DFT results

crystal, symmetry, system, functional, remark, result
Fe4Co4GaAl4Si3, P-43m, -, r2SCAN, -, mass density 6.93 g/cm3; E_compound − E_competing phases 38 meV/atom; cohesive energy 4.66 eV atom⁻¹; total DOS at the Fermi energy 0.13 per eV per atom
Lu2Zr4O11, Cm, -, r2SCAN, -, modulus of elasticity in shear 93 GPa; E-modulus 243 GPa
MgInN2, I-42d, -, r2SCAN+rVV10, -, mass density 4.82 g/cm3; E_compound − E_competing phases 404 meV/atom; cohesive energy 3.59 eV atom⁻¹; total DOS at the Fermi energy 0.46 per eV per atom
Zr2Tc2C3, C2/m, -, PBEsol, -, mass density 7.87 g/cm3; E_compound − E_competing phases 3 meV/atom; total DOS at the Fermi energy 0.28 per eV per atom
Sc3CdC, Pm-3m, -, r2SCAN, the magnetic order is undecided, max. atomic moment 0.11 μB; magnetic polarization J 0.10 T; abs(P(EF)) 50 %
ordered Cd0.15Zn0.85O, P-4, -, r2SCAN, -, LTC in the direction of easiest heat flow at 300 K from the phonon Boltzmann equation at the r2SCAN level 12.80 W/mK
BiGaO3, R3c, -, r2SCAN, -, modulus of elasticity in shear 39 GPa; E-modulus 106 GPa
Mg2AlSbN4, I-4, temperature: 300, r2SCAN+rVV10, -, "LTC in the direction of easiest heat flow at 300 K from the phonon Boltzmann equation at the r2SCAN level 55.35 W/mK; mean κ_lat at 300 K with no phonon–isotope scattering (r2SCAN phonon BTE) 56.89 W/mK; 4-phonon to total scattering rate ratio for heat-carrying modes (phonon BTE, r2SCAN, 300 K) 1.9 %; phonon mean free path at which the normalized cumulative κL reaches 0.5 (BTE with r2SCAN, T = 300 K) 203.7 nm; aa component of the lattice thermal conductivity tensor at 300 K (BTE with r2SCAN force constants) 53.54 W/mK; b-axis κl at T = 300 K obtained by solving the BTE with the r²SCAN functional 53.54 W/mK"
Cu3GaS4, I-42m, -, "r2SCAN, for the best-conducting or the mean polarisation", -, lowest plasmon excitation energy (polarization-averaged or polarized along the best-conducting direction) 1.95 eV
Mo4Al3Ge5, P3212, -, r2SCAN, -, mass density 7.67 g/cm3; E_compound − E_competing phases 5 meV/atom; cohesive energy 4.62 eV atom⁻¹; total DOS at the Fermi energy 0.62 per eV per atom
Sr6Ca2MgTe9, P-3m1, -, r2SCAN, -, modulus of elasticity in shear 22 GPa; E-modulus 56 GPa
NaPbAt3, Imm2, -, r2SCAN+rVV10, -, mass density 6.83 g/cm3; E_compound − E_competing phases 37 meV/atom